| compound | case | functional | remark | result |
|---|---|---|---|---|
| orthorhombic (Pca2_1) Hf0.5Zr0.5O2(001) ferroelectric capacitor with Ti-terminated TiN(111) electrodes at zero bias | t = 8 cation layers, ordered alloy, B1 TiN strain-matched to the film, abrupt monodomain model, P = 0 for cubic fluorite, 1/6 excess O per outermost cation at the top interface, P pointing from top to bottom | PBEsol on r2SCAN+rVV10 geometries | the same calculation in HSE06 missed its lab check; the film became distorted at an interface | n-type Schottky barrier with polarisation pointing away from the interface 0.74 eV; electron Schottky barrier height with polarization pointing toward the interface 0.33 eV |
| a shorted capacitor of polar (Pca21) Hf0.5Zr0.5O2 (001) between RuAl(110) electrodes | 8 cation planes thick, ordered alloy, CsCl-type RuAl strained to fit the film, abrupt single-domain model, polarization counted from cubic fluorite, with 1/2 N added for each outermost cation at its top interface, polarized away from the top interface | PBEsol with a finer k-mesh on r2SCAN+rVV10 geometries | the same calculation in HSE06 missed its lab check | n-type Schottky barrier with polarisation pointing away from the interface 1.52 eV; electron Schottky barrier height with polarization pointing toward the interface 1.45 eV; E_F − E_V at the interface that the polarisation points away from 2.53 eV; depth of the valence-band maximum below the electrode Fermi level (P toward the interface) 2.60 eV |
| a shorted capacitor of tetragonal (P42/nmc) HfO2 (100) between O-ended RuO2(100) electrodes | 8 cation planes thick, clamped to the polar phase's lattice, pseudocubic indices, fourfold axis in the plane along the polar phase's long axis, rutile RuO2 strained to fit the film, abrupt single-domain model | PBEsol on r2SCAN+rVV10 geometries | the same calculation in HSE06 missed its lab check; the film's middle turned polar; an electrode reconstructed | mean electron SBH of the two contacts 2.62 eV; average p-type Schottky barrier height of the two interfaces 1.73 eV |
| a shorted capacitor of polar (Pca21) ZrO2 (001) between RhAl(110) electrodes | 8 cation planes thick, CsCl-type RhAl strained to fit the film, abrupt single-domain model, polarization counted from cubic fluorite | PBEsol on r2SCAN+rVV10 geometries | the same calculation in HSE06 missed its lab check | electron Schottky barrier height with polarization pointing toward the interface 1.78 eV |
| orthorhombic (Pca2_1) ZrO2(001) ferroelectric capacitor with Ti-terminated TiN(111) electrodes at zero bias | 8 cation planes thick, rock-salt TiN strained to fit the film, abrupt single-domain model, polarization counted from cubic fluorite, with 1/2 O removed and 1/2 F added for each outermost cation at its top interface, polarized toward the top interface | r2SCAN+rVV10 | the same calculation in HSE06 missed its lab check | n-type Schottky barrier with polarisation pointing away from the interface 0.87 eV; electron Schottky barrier height with polarization pointing toward the interface 0.68 eV; E_F − E_V at the interface that the polarisation points away from 3.56 eV; depth of the valence-band maximum below the electrode Fermi level (P toward the interface) 3.76 eV |
| orthorhombic (Pca2_1) HfO2(001) ferroelectric capacitor with Ti-terminated TiN(111) electrodes at zero bias | 8 cation planes thick, rock-salt TiN strained to fit the film, abrupt single-domain model, polarization counted from cubic fluorite, with 1 O added for each outermost cation at its top interface, polarized toward the top interface | TASK on r2SCAN+rVV10 geometries | the same calculation in HSE06 missed its lab check | n-type Schottky barrier with polarisation pointing away from the interface 1.48 eV; electron Schottky barrier height with polarization pointing toward the interface 1.12 eV; E_F − E_V at the interface that the polarisation points away from 4.35 eV; depth of the valence-band maximum below the electrode Fermi level (P toward the interface) 4.72 eV |
| short-circuited Ru(0001)/ZrO2(111)/Ru(0001) capacitor with a polar Pca2_1 film | 6 cation planes thick, hcp Ru strained to fit the film, abrupt single-domain model, polarization counted from cubic fluorite, with 1/2 O added and 1/2 H added for each outermost cation at its top interface, polarized away from the top interface | PBEsol with a finer k-mesh on r2SCAN+rVV10 geometries | the same calculation in HSE06 missed its lab check | n-type Schottky barrier with polarisation pointing away from the interface 1.67 eV; electron Schottky barrier height with polarization pointing toward the interface 1.62 eV; E_F − E_V at the interface that the polarisation points away from 2.15 eV; depth of the valence-band maximum below the electrode Fermi level (P toward the interface) 2.20 eV |
| shorted PbZr0.5Ti0.5O3-based FeCAP (P4mm phase, (001) orientation) with Ir(001) electrodes | 16 cation planes thick, ending in (Zr,Ti)O2 below and PbO above, ordered alloy, fcc Ir strained to fit the film, abrupt single-domain model, polarized away from the top interface | HSE06 band edges on the r2SCAN+rVV10 line-up | this method missed its lab check; a band edge is near the Fermi level in r2SCAN+rVV10, so carriers may spill into the film | n-type Schottky barrier with polarisation pointing away from the interface 1.75 eV; electron Schottky barrier height with polarization pointing toward the interface 0.52 eV; E_F − E_V at the interface that the polarisation points away from 1.79 eV; depth of the valence-band maximum below the electrode Fermi level (P toward the interface) 3.02 eV |